{"compound": "TiWRe2", "space_group": "Fm-3m, #225", "method": "LDA", "magnetic moment [μB per atom]": 0.0}
{"compound": "B2 RhGa", "space_group": "Pm-3m", "method": "r2SCAN+rVV10", "magnetic moment [μB per atom]": 0.0}
{"compound": "HgCo15(CO3)16", "space_group": "R-3, #148", "method": "r2SCAN+U", "magnetic moment [μB per atom]": 0.0}
{"compound": "NdIrIn2", "space_group": "Cmcm, #63", "method": "r2SCAN+rVV10", "remark": "4f moments left out", "magnetic moment [μB per atom]": 0.0}
{"compound": "LaAuSb2", "space_group": "P4/nmm, #129", "method": "PBEsol", "magnetic moment [μB per atom]": 0.0}
{"compound": "W2As3", "space_group": "C2/m", "method": "r2SCAN", "magnetic moment [μB per atom]": 0.0}
{"compound": "PtSnSi", "space_group": "F-43m, #216", "method": "r2SCAN", "magnetic moment [μB per atom]": 0.0}
{"compound": "HfSe2S", "space_group": "P21/m, #11", "method": "HSEsol", "magnetic moment [μB per atom]": 0.0}